{"formula": "single adatom of W on the Mo(110) substrate capped with one pseudomorphic Nb layer", "xc": "r2SCAN+rVV10", "remark": "the added element's arrangement is assumed", "nearest-neighbour distance to Nb at the saddle point for the most facile hop [Å]": 2.43, "perpendicular height at the transition state for the most favourable hop, referenced to the clean surface's highest atom [Å]": 1.88, "Bader charge in the transition state (TS) of the easiest hop [e]": -0.57, "magnitude of the adatom's Hirshfeld spin moment at the transition state of the lowest-barrier hop [μ_B]": 0.00}
{"formula": "loss of one N atom from adsorbed HCN to the Ru(0001) surface, leaving CH* and N*, at a nitrogen precoverage of 5.9 atoms per nm²", "case": "surface cell area 1.02 nm²", "xc": "harmonic transition-state theory on rev-vdW-DF2", "remark": "this method missed its lab check on clean surfaces' barriers; the barrier may be too high, as the path starts above the reactants' lowest state", "log10(kf/s⁻¹) at 200 °C": 0.6, "log10(kf/s⁻¹) at 300 °C": 2.7, "log10(kf/s⁻¹) at 400 °C": 4.2, "log10 of the backward rate constant in site⁻¹ s⁻¹ at 300 °C and unit coverages": 0.2}
{"formula": "clean TiN(100)", "case": "reaction MoOF4 → MoOF3* + F* at a full inhibitor layer of butanethiol (bound by BuSH → C4H9S* + ½ H2; 5.6 per nm²), 1.78 nm² supercell", "xc": "r2SCAN+rVV10", "remark": "not checked against measurements; other bonds change too; the inhibitors move aside, over an unknown barrier; the reference layer relaxed to a lower form", "reaction energy from the separated reactants to the adsorbed products [eV]": -1.83}
{"formula": "reaction Al(acac)* → Al* + acac* on Al/Rh-terminated RhAl(110)", "case": "acac: acetylacetonate", "xc": "r2SCAN+rVV10//rev-vdW-DF2", "remark": "the same calculation in rev-vdW-DF2 missed its lab check; the saddle has no imaginary mode on a rigid slab; the barrier may be too low, as DFT didn't follow the whole path; DFT didn't follow the whole path", "ETS − EIS, with the adsorbed reactant as initial state [eV]": 2.49}
{"formula": "gaseous CHFClBr", "case": "name: bromochlorofluoromethane", "xc": "ωB97X-D3(BJ)", "C–H distance [Å]": 1.086, "C–F distance [Å]": 1.349, "C–Cl distance [Å]": 1.754, "C–Br distance [Å]": 1.924, "θ_Br-C-Cl [°]": 111, "θ_Br-C-F [°]": 109}
{"formula": "fourth intermediate in the aqueous cleavage of the Ge-O bond of GeF3-OSiH3 (a cluster model of SiGe's oxide) by H3PO4", "case": "3 further explicit waters, etchant at 1 mol/L, associative path; at this point: adduct", "xc": "ωB97M-V/SMD//B3LYP-D4", "WBI(Ge–O_leaving)": 0.39, "charge of the central Ge in Knizia's intrinsic atomic orbital scheme [e]": 1.82, "leaving-oxygen IAO charge [e]": -0.81}
{"formula": "CH₂CHCC* -> CHCHCC* + H* on PtSi(011) with Si termination, in the b < a < c setting", "xc": "harmonic transition-state theory on RPBE//rev-vdW-DF2", "log10 of the backward rate constant in site⁻¹ s⁻¹ at 300 °C and unit coverages": 0.4}
{"formula": "InN(0001):H", "case": "reaction H(g) + H* → H2(g) (abstraction by a radical) at a surface In atom, 0.75 ML H coverage, 1.30 nm² surface cell", "xc": "RPBE//r2SCAN+rVV10", "remark": "not checked against measurements", "reaction energy from separated reactants to separated products [eV]": -2.25, "energy of reaction from isolated reactants to adsorbed products, before any product desorbs [eV]": -2.23, "desorption energy of the volatile product [eV]": -0.02}